According to r2SCAN, Ba2Pt3AgSi4 in P-4m2 (remark: metallic, and in good metals electrons carry most of the heat) has a B/G ratio of 2.34, a longitudinal speed of sound of 4.19 km/s, a vt of 2.19 km/s, an average acoustic velocity of 2.45 km/s, a θD of 268 K and a lower limit of lattice thermal conductivity of 0.65 W/m-K.
According to r2SCAN, ScZr2Mn9 in C2 has an E_f of -0.1 eV/atom.
According to r²SCAN+rVV10, the 119Sn Mössbauer effect in SnSeCl in P-1 has an average isomer shift relative to CaSnO3 or SnO2 of 2.64 mm/s.
According to r2SCAN, La3Rh2Ga9 in Immm has a D(EF) of 0.35 per eV per atom.
According to r2SCAN, Sr2Au3Ga4Sn in P-4m2 has an incompressibility of 72 GPa.
According to r2SCAN, CeHg2F8 in I-42m has a ⟨q_Bader⟩(Ce) of 2.68 e, a ⟨q_Bader⟩(Hg) of 1.40 e and a ⟨q_Bader⟩(F) of -0.69 e.
At the r2SCAN level, NbNi15Si4 in P4/mmm shows a resistivity–mean free path product along the worst axis of 124 ×10⁻¹⁶ Ω m².
According to r2SCAN, Ba2PtAu2 in C2/m has an average volume per atom of 30 Å³/atom.